| Crystal | Space group | System | Theory | Remark | A_iso(¹⁷⁷Hf) [MHz] | Axial part (A∥ − A_iso)/2 of the ¹⁷⁷Hf hyperfine tensor [MHz] |
|---|---|---|---|---|---|---|
| ferroelectric orthorhombic hafnia | - | N(O)–F(O) center, charge -1, spin 1/2, on the O site with 3 Hf at a mean 2.10 Å and the O site with 4 Hf at a mean 2.18 Å, about C1 symmetry, nucleus: Hf with 7 O at 2.04 to 2.24 Å, 3.37 Å from the atom with the most spin | DD-PBE0 on HSE06 geometries | hardly checked against measurements for such a metal; this charge is never the stable one; the electron may be partly the host's own; the orbital term is left out, and may be large; the isotropic part lacks core polarization | 32.9 | -0.96 |
| HfZrO4 (HZO) | Pc, No. 7 | W(Hf)–N(O) center, polar orthorhombic phase, Hf and Zr in alternate (001) planes, charge -1, spin 1, on the O site with 2 Hf and 2 Zr at a mean 2.19 Å, about C1 symmetry, nucleus: Hf with 7 O at 2.05 to 2.27 Å, 3.53 Å from the atom with the most spin | DD-PBE0 on HSE06 geometries | hardly checked against measurements for such a metal; the isotropic part lacks core polarization | 4.83 | 0.30 |
| hafnon (hafnium orthosilicate) | - | P(Si)–N(O) center, charge -1, spin 1/2, about C1 symmetry, nucleus: Hf with 8 O at 2.17 to 2.30 Å, with the most spin | DFT-HSE06 | hardly checked against measurements for such a metal; this charge is never the stable one; the orbital term is left out, and may be large; the isotropic part lacks core polarization | -139 | -19.5 |